| Compound | Space group | Method | Remark | Result |
|---|---|---|---|---|
| rhombohedral Mn₂Pd₄InBi | R3̄m | MACE-MPA-0 (machine-learned potential) | without LO-TO splitting | top zone-centre optical mode 159 cm^-1 |
| cubic CoNi | Pm3̄m | PET-OMat-S (machine-learned potential) | - | energy per atom referenced to the P4/nmm structure 157.4 meV per atom |
| monoclinic SrAuS₂ | C2/m | GGA-PBEsol | doubtful | harmonic mean of the directional hole effective masses 0.754 m₀ |
| orthorhombic Mg₄CuSe₅ | Immm | GGA-PBEsol | - | mean density of states in a window of roughly ±0.2 eV centred on EF 0.344 states/eV per atom |